First-principles data

With RPBE//r2SCAN+rVV10, we obtain for methanethiol adsorbed on clean Ru(0001) surface (1.01 nm² surface unit cell) (remark: not checked against measurements) an energy of molecular adsorption, with negative values meaning bound of -0.71 eV. Calculations on H2 adsorbed on TiN(111), with a full layer of O in the places of the next N, and H on one O in three, carrying the product of Mo(CO)6 → Mo(CO)5* + CO (0.93 nm² surface unit cell) with RPBE//r2SCAN+rVV10 (remark: not checked against measurements; the precursor's own reaction is doubtful) yield an energy of molecular adsorption, with negative values meaning bound of 0.04 eV. Calculations on (1,3-cyclohexadiene)(p-cymene)ruthenium adsorbed on a full inhibitor layer of (dimethylamino)trimethylsilane (bound by SiMe3(NMe2) + H* → SiC3H9* + C2H7N; 2.8 per nm²) on a-SiO$_2$ with a surface OH coverage of 4.1 per nm² (1.45 nm² surface unit cell) with rev-vdW-DF2//r2SCAN+rVV10 (remark: not checked against measurements; one patch of a glass that a learned potential made; the slab has a lower form) yield an energy of molecular adsorption, with negative values meaning bound of -0.58 eV. With r2SCAN+rVV10, we obtain for octylphosphonic acid adsorbed on amorphous Si3N4 with 4.3 NH2 and 4.3 NH per nm² (2.33 nm² cell) (remark: not checked against measurements; one patch of a glass that a learned potential made; the slab has a lower form) an energy of molecular adsorption, with negative values meaning bound of -1.89 eV. With r2SCAN+rVV10, we obtain for tetrakis(dimethylamido)hafnium adsorbed on a full inhibitor layer of butylamine (bound by BuNH2 → C4H10N* + ½ H2; 6.1 per nm²) on bare W(110) (1.48 nm² cell) (remark: not checked against measurements) an energy of molecular adsorption, with negative values meaning bound of -0.60 eV. With optB88-vdW//r2SCAN+rVV10, we obtain for MoCl5 adsorbed on a full inhibitor layer of butanoic acid (bound by nPrCOOH + OH* → C4H7O2* + H2O; 4.5 per nm²), less one molecule per cell, on a-Al$_2$O$_3$ with a surface OH coverage of 7.2 per nm² (1.11 nm² surface unit cell) (remark: not checked against measurements; one patch of a glass that a learned potential made; the reference layer relaxed to a lower form; the slab has a lower form) an energy of molecular adsorption, with negative values meaning bound of -1.56 eV. Calculations on tricarbonyl(cycloheptatriene)molybdenum adsorbed on a full inhibitor layer of ethanol (bound by EtOH → C2H5O* + ½ H2; 5.9 per nm²), less one molecule per cell, on clean Mo(110) surface (1.54 nm² surface unit cell) with rev-vdW-DF2//r2SCAN+rVV10 (remark: not checked against measurements; it binds more strongly between the inhibitors; the reference layer relaxed to a lower form) yield an energy of molecular adsorption, with negative values meaning bound of -0.50 eV. With rev-vdW-DF2//r2SCAN+rVV10, we obtain for RuO4 adsorbed on a full inhibitor layer of butylphosphonic acid (bound by BuPO3H2 → PC4H10O3* + ½ H2; 5.4 per nm²) on clean Cu(111) surface (1.48 nm² surface unit cell) (remark: not checked against measurements; the adsorbed precursor is ionized, so this holds only at about one per cell) an energy of molecular adsorption, with negative values meaning bound of -0.39 eV.